Simulation summary

At the rev-vdW-DF2 level, CH3CH* dissociation to CH3* + CH* over the Ru/Si-terminated CsCl-type RuSi(110) slab shows a C···C distance in the TS, breaking bond of 1.97 Å, a ν‡ (magnitude of the imaginary frequency, fixed slab) of 496 cm-1, a net QTAIM charge on the adsorbate in the transition state of -0.99 e and a zero-point energy correction to the forward activation energy of -0.04 eV. According to rev-vdW-DF2, CHCCHC_ad → 2 CHC_ad on Ru(10-11) has a C···C distance in the TS, breaking bond of 2.36 Å, a ν‡ (magnitude of the imaginary frequency, fixed slab) of 92 cm-1, a net QTAIM charge on the adsorbate in the transition state of -1.25 e and a zero-point energy correction to the forward activation energy of -0.10 eV. According to rev-vdW-DF2, the reaction CCHCHCHCCHCHC* → CCHCHCHC* + CHCHC* on Rh(111) precovered with 4.0 N per nm² (1.01 nm² cell) (remark: the layer rearranges into a higher form than its reference, and a lower one may exist) has a C···C distance in the TS, breaking bond of 2.03 Å, a ν‡ (magnitude of the imaginary frequency, fixed slab) of 403 cm-1, a net QTAIM charge on the adsorbate in the transition state of -0.76 e and a zero-point energy correction to the forward activation energy of -0.09 eV. At the rev-vdW-DF2 level, CH2CH* → CH2* + CH* on Ir(211) shows a C···C distance in the TS, breaking bond of 1.98 Å, a ν‡ (magnitude of the imaginary frequency, fixed slab) of 385 cm-1, a net QTAIM charge on the adsorbate in the transition state of -0.33 e and a zero-point energy correction to the forward activation energy of -0.09 eV.